Calculated properties

Calculations on In2Ga2Se5Te [Cm] with BEEF-vdW (remark: doubtful: the gap is so narrow that the bands may be inverted) yield a hole eff. mass (directional harmonic avg.) of 0.521 m_e.
With optPBE-vdW, we obtain for a Nb substitutional on Pd in Cu3Au-type PdCu3 (1 in 8) a ΔE_sub of 1.42 eV.
With r²SCAN, we obtain for tetragonal ordered Ta0.2Nb0.8(001) [I4/m] (9.8 Å film) a nearest-neighbor distance averaged over all atoms of 2.767 Å, a z_max − z_min of the slab's atomic positions of 7.920 Å and a minimum distance between any two atoms of 2.725 Å.
With HSE12s, we obtain for cubic Sc2Ir6B(111) [Fm-3m] (4.6 Å film) a WF of 4.89 eV.
Calculations on a H substitutional on O (3-fold site) in β-B2O3 (1 in 18) with PBEsol yield a cell spin magnetic moment of 1 μ_B and a largest atomic spin magnetic moment of 0.096 μ_B.
With LDA, we obtain for Te substituting for Se in BeZn3Se4 [P-43m] (1 in 16) (remark: doubtful: it includes the strain energy of another functional's geometry) a ΔE_sub of 0.80 eV.
With LDA, we obtain for hexagonal CrN(11-20) [P63/mmc] (5.3 Å film) an electronic density of states near the Fermi level (within about 0.2 eV) of 0.804 states/eV per atom, a degree of spin polarisation around EF of 2.93 % and a largest atomic spin magnetic moment of 1.019 μ_B.
With LDA, we obtain for rock-salt ScN [Fm-3m] an electronic density of states near the Fermi level (within about 0.4 eV) of 0.041 states/eV per atom.